Calculated properties

We ran r2SCAN on the lithium carbide Li2C2 [Immm, No. 71] and found that its VB1–VB2 splitting is 0.82 eV.